Computed values

A Hf atom (bonded to 6 O at 2.02 to 2.21 Å and 1 H at 2.15 Å; bonded to the added H; 3.2 Å into the monoclinic HfO2(010) from the electrode's outer plane) at H on O's site (1.8 Å into the monoclinic HfO2(010) from the electrode's outer plane) in a stack of monoclinic HfO2(010) between Mo(110) electrodes with 5.6 more O per nm² was studied in LAK ΔSCF on r²SCAN geometries (remark: atoms' shifts narrowly missed their lab check; one small model of the interface; a final state screened by an electron from the metal, up to 1 eV under the poorly screened one; the oxide's binding energies are probably too high), where its difference of the Hf 4f binding energy from that of gaseous HfF4 (the solid's counted from the Fermi level, and the gas's from the vacuum level) equals -8.57 eV.